First-principles data

intermetallic RuSn (#221) by r2SCAN => longitudinal wave speed cL in a polycrystal 5.045 km/s, shear sound speed (polycrystalline) 2.454 km/s, elastic Debye temperature θD 322.0 K
Zn₂Be₂Te₃Se (#6) by PBEsol => longitudinal wave speed cL in a polycrystal 4.311 km/s, shear sound speed (polycrystalline) 2.432 km/s, elastic Debye temperature θD 281.5 K
intermetallic La₂ZnCd₃ (#187) by PBEsol => longitudinal wave speed cL in a polycrystal 3.468 km/s, shear sound speed (polycrystalline) 1.941 km/s, elastic Debye temperature θD 221.8 K
elpasolite Cs2NaLuBr6 (Fm-3m) by PET-MAD-S 1.6+D3(BJ) (machine-learned potential) => longitudinal wave speed cL in a polycrystal 2.726 km/s, shear sound speed (polycrystalline) 1.564 km/s, elastic Debye temperature θD 159.1 K
Rb₂ZnF₆ (rubidium zinc fluoride) (#225) by PET-MAD-S 1.6 (machine-learned potential) => longitudinal wave speed cL in a polycrystal 2.842 km/s, shear sound speed (polycrystalline) 1.536 km/s, elastic Debye temperature θD 199.6 K
Lu₆In₂O (lutetium indium oxide) (#225) by PET-OMAD-S (machine-learned potential) => longitudinal wave speed cL in a polycrystal 3.269 km/s, shear sound speed (polycrystalline) 1.749 km/s, elastic Debye temperature θD 206.4 K
Pd₂Ba₂SiGe₅ (#38) by r2SCAN => longitudinal wave speed cL in a polycrystal 4.403 km/s, shear sound speed (polycrystalline) 2.459 km/s, elastic Debye temperature θD 293.4 K
Cd₂GeSiAs₂P₂ (#5) by PBEsol => longitudinal wave speed cL in a polycrystal 4.872 km/s, shear sound speed (polycrystalline) 2.646 km/s, elastic Debye temperature θD 309.8 K
intermetallic Rh₃Pt₃Au₂Zn₄ (#139) by PBEsol => longitudinal wave speed cL in a polycrystal 4.352 km/s, shear sound speed (polycrystalline) 1.966 km/s, elastic Debye temperature θD 272.4 K
Cs₂CrF₅ (cesium chromium fluoride) (#123) by HISS => longitudinal wave speed cL in a polycrystal 3.389 km/s, shear sound speed (polycrystalline) 1.931 km/s, elastic Debye temperature θD 228.8 K
Au3NbSe4 (P-43m) by PET-MAD-S 1.6 (machine-learned potential) => longitudinal wave speed cL in a polycrystal 3.063 km/s, shear sound speed (polycrystalline) 1.646 km/s, elastic Debye temperature θD 182.2 K
intermetallic LuNbAl₄ (#216) by PBEsol => longitudinal wave speed cL in a polycrystal 6.212 km/s, shear sound speed (polycrystalline) 3.834 km/s, elastic Debye temperature θD 489.1 K
Mg6ZrO8 (Fm-3m) by rigid-ion Morse (force field) => longitudinal wave speed cL in a polycrystal 7.804 km/s, shear sound speed (polycrystalline) 4.422 km/s, elastic Debye temperature θD 661.0 K
RuPdAs (ruthenium palladium arsenide) (#216) by PET-OMat-S (machine-learned potential) => longitudinal wave speed cL in a polycrystal 5.288 km/s, shear sound speed (polycrystalline) 2.745 km/s, elastic Debye temperature θD 361.7 K
Cd₆HfO₈ (cadmium hafnium oxide) (#225) by PBEsol => longitudinal wave speed cL in a polycrystal 4.805 km/s, shear sound speed (polycrystalline) 2.342 km/s, elastic Debye temperature θD 327.8 K
intermetallic WTa₂Mo₃ (#35) by PBEsol => longitudinal wave speed cL in a polycrystal 5.274 km/s, shear sound speed (polycrystalline) 2.688 km/s, elastic Debye temperature θD 355.1 K
K₄CsClI₄ (#71) by PBEsol => longitudinal wave speed cL in a polycrystal 2.488 km/s, shear sound speed (polycrystalline) 1.370 km/s, elastic Debye temperature θD 130.2 K
Hf3RuCN3 (Pm-3m) by MACE-MPA-0 (machine-learned potential) => longitudinal wave speed cL in a polycrystal 5.928 km/s, shear sound speed (polycrystalline) 3.297 km/s, elastic Debye temperature θD 484.3 K
LuSc₂Co₃C₆ (lutetium scandium cobalt carbide) (#5) by PBEsol => longitudinal wave speed cL in a polycrystal 7.045 km/s, shear sound speed (polycrystalline) 3.961 km/s, elastic Debye temperature θD 599.2 K
Zn₄Mg₂Se₄STe (#1) by HSE06 => longitudinal wave speed cL in a polycrystal 4.438 km/s, shear sound speed (polycrystalline) 2.293 km/s, elastic Debye temperature θD 262.9 K
SnMg₂GeAs₄ (#82) by PBEsol => longitudinal wave speed cL in a polycrystal 4.443 km/s, shear sound speed (polycrystalline) 2.318 km/s, elastic Debye temperature θD 260.3 K
Mo₂Ta₂CN (#44) by PBEsol => longitudinal wave speed cL in a polycrystal 6.246 km/s, shear sound speed (polycrystalline) 3.539 km/s, elastic Debye temperature θD 504.2 K
Cu₂AuAgSr₂Si₄ (#21) by r2SCAN => longitudinal wave speed cL in a polycrystal 4.984 km/s, shear sound speed (polycrystalline) 2.849 km/s, elastic Debye temperature θD 355.3 K
intermetallic ScHfRuCo (#216) by MACE-MPA-0 (machine-learned potential) => longitudinal wave speed cL in a polycrystal 5.096 km/s, shear sound speed (polycrystalline) 2.775 km/s, elastic Debye temperature θD 364.9 K
InGa₃Al₂Sb₆ (indium gallium aluminum antimonide) (#8) by PBEsol => longitudinal wave speed cL in a polycrystal 4.126 km/s, shear sound speed (polycrystalline) 2.333 km/s, elastic Debye temperature θD 249.4 K
half-Heusler PtMgSb by PET-OMAD-S (machine-learned potential) => longitudinal wave speed cL in a polycrystal 3.928 km/s, shear sound speed (polycrystalline) 1.945 km/s, elastic Debye temperature θD 237.1 K
TiCs₂IBr₄Cl (#107) by PBEsol => longitudinal wave speed cL in a polycrystal 2.087 km/s, shear sound speed (polycrystalline) 1.173 km/s, elastic Debye temperature θD 119.5 K
B₄N₃P (#8) by PBEsol => longitudinal wave speed cL in a polycrystal 13.89 km/s, shear sound speed (polycrystalline) 8.925 km/s, elastic Debye temperature θD 1509 K
PtAlSi (platinum aluminum silicide) (#216) by PET-MAD-S 1.6 (machine-learned potential) => longitudinal wave speed cL in a polycrystal 5.037 km/s, shear sound speed (polycrystalline) 2.320 km/s, elastic Debye temperature θD 306.4 K
Y₂CoRh₂Ge (yttrium cobalt rhodium germanide) (#12) by HSE06 => longitudinal wave speed cL in a polycrystal 4.968 km/s, shear sound speed (polycrystalline) 2.453 km/s, elastic Debye temperature θD 319.6 K
Zn₃Te₂O (#36) by PBEsol => longitudinal wave speed cL in a polycrystal 4.163 km/s, shear sound speed (polycrystalline) 2.128 km/s, elastic Debye temperature θD 257.2 K
intermetallic CuAg (#227) by PBEsol => longitudinal wave speed cL in a polycrystal 4.476 km/s, shear sound speed (polycrystalline) 2.190 km/s, elastic Debye temperature θD 302.3 K